compound  symmetry  theory  remark  result
Mg-Ag-Zn compound MgAg$_5$Zn  P4/mmm  r²SCAN  -  shear modulus 20.0 GPa; Young's modulus 55.6 GPa; Poisson ratio 0.39; density 8.34 g/cm³; hydrostatic bulk modulus 84.7 GPa; universal anisotropy index 1.1
Mg-Rh compound MgRh$_4$  I4/m  r²SCAN  -  mean Bader charge (Mg) 1.60 e; mean Bader charge (Rh) -0.40 e
Ir-Pt compound Ir$_2$Pt  P$\bar{3}$m1  r²SCAN  -  absorption of a small sphere in water (400 to 700 nm) 8.0 μm²/μm³; absorption of a small sphere in water (700 to 1350 nm) 1.5 μm²/μm³
Cr$_7$Se$_8$ (chromium selenide)  C2/m  r²SCAN  -  mean Bader charge (Cr) 1.14 e; mean Bader charge (Se) -1.00 e
Y$_2$Sc$_4$Sn$_3$O$_2$ (yttrium scandium tin oxide)  I4/mmm  r²SCAN  -  shear modulus 55.1 GPa; Young's modulus 137 GPa; Poisson ratio 0.24; density 5.33 g/cm³; hydrostatic bulk modulus 87.5 GPa; universal anisotropy index 0.33
Sr-Ca-Ag compound SrCaAg$_2$  P4/mmm  r²SCAN  -  absorption of a small sphere in water (400 to 700 nm) 37 μm²/μm³; absorption of a small sphere in water (700 to 1350 nm) 11 μm²/μm³
matlockite-type BaIF  P4/nmm  r²SCAN shifted to the HSE06 gap + spin-orbit coupling  -  refractive index at long wavelengths 1.90; electronic permittivity 3.63; refractive index at 589 nm 1.95; birefringence at long wavelengths 0.019; birefringence at 589 nm 0.020; Abbe number 30
Na$_2$LaNdSe$_4$ (sodium lanthanum neodymium selenide)  P2/m  HSE  4f levels left out  theoretical least direct gap 2.68 eV
ScMnNiP2  I-4m2  r²SCAN  -  plasma frequency 1.86 eV; rms Fermi velocity 2.46 ×10⁵ m/s; resistivity times mean free path 36.3 ×10⁻¹⁶ Ω m²; lowest plasma frequency 1.34 eV; highest plasma frequency 2.07 eV; resistivity times mean free path along best axis 28.9 ×10⁻¹⁶ Ω m²
CaAgGaF$_6$ (calcium silver gallium fluoride)  P$\bar{3}$1c  r²SCAN shifted to the HSE06 gap  -  refractive index at long wavelengths 1.48; electronic permittivity 2.20; refractive index at 589 nm 1.49; birefringence at long wavelengths 0.021; birefringence at 589 nm 0.022; Abbe number 75
Tutton salt Cs$_2$Mg(SO$_4$)$_2$·6H$_2$O  -  r²SCAN  -  field gradient Vzz (Cs) 3.25 ×10²¹ V/m²; field gradient's asymmetry (Cs) 0.78; quadrupole coupling size (Cs) 0.269 MHz; highest NQR line (Cs) 0.054 MHz; field gradient Vzz (Mg) -0.79 ×10²¹ V/m²; field gradient's asymmetry (Mg) 0.69
LiCuPtO$_4$ (lithium copper platinum oxide)  Imma  r²SCAN+U  -  mean Bader basin volume (Li) 3.4 Å³; mean Bader basin volume (Cu) 9.1 Å³; mean Bader basin volume (Pt) 12.1 Å³; mean Bader basin volume (O) 13.1 Å³
La$_2$Cu$_6$P$_5$ (lanthanum copper phosphide)  I4/mmm  r²SCAN  -  plasma frequency 3.67 eV; rms Fermi velocity 4.85 ×10⁵ m/s; resistivity times mean free path 19.0 ×10⁻¹⁶ Ω m²; lowest plasma frequency 3.62 eV; highest plasma frequency 3.76 eV; resistivity times mean free path along best axis 18.7 ×10⁻¹⁶ Ω m²
Ti-Ta-Nb compound TiTa$_5$Nb$_4$  P4/mmm  r²SCAN  -  sizes of spin moments (with spin-orbit coupling, Ti) 0.83 μB
Y5Se2S5  C2/m  r²SCAN  -  bulk modulus 76 GPa
Hf-Mn-Cu compound Hf$_2$MnCu  P4/mmm  r²SCAN  -  permittivity at 633 nm (ε1) 1.1; permittivity at 633 nm (ε2) 14
Rh-Sn compound Rh$_3$Sn  Pm$\bar{3}$m  r²SCAN  -  theoretical band gap 0.0 eV
AuScS$_2$ (gold scandium sulfide)  P2/c  r²SCAN  -  mean Bader basin volume (Au) 26.2 Å³; mean Bader basin volume (Sc) 10.1 Å³; mean Bader basin volume (S) 25.2 Å³
Ba-Sr-Ag-Bi compound Ba$_2$SrAg$_3$Bi$_4$  P$\bar{4}$m2  r²SCAN+rVV10  -  mean Bader charge (Ba) 1.32 e; mean Bader charge (Sr) 1.31 e; mean Bader charge (Ag) -0.32 e; mean Bader charge (Bi) -0.75 e
Sr3NiGe2O8  P-3m1  r²SCAN+U shifted to the HSE06 gap  -  refractive index at 589 nm (across c) 1.83; refractive index at 589 nm (along c) 1.89
Ti-Au-Zn compound TiAu$_3$Zn$_2$  P4/mmm  r²SCAN  -  mean Bader basin volume (Ti) 10.6 Å³; mean Bader basin volume (Au) 21.0 Å³; mean Bader basin volume (Zn) 11.5 Å³
LaPt$_2$Ge$_3$ (lanthanum platinum germanide)  I4/mmm  r²SCAN  -  volume 20 Å³/atom
Mg-Pd-Sn compound Mg$_2$Pd$_5$Sn  Pbam  r²SCAN  -  resistivity times mean free path along worst axis 29.8 ×10⁻¹⁶ Ω m²
Ta-Pd-Cu compound TaPd$_6$Cu$_5$  Cmmm  r²SCAN  -  colour CIELAB (L*) 83; colour CIELAB (a*) -1; colour CIELAB (b*) -1; colour CIELAB (C*) 2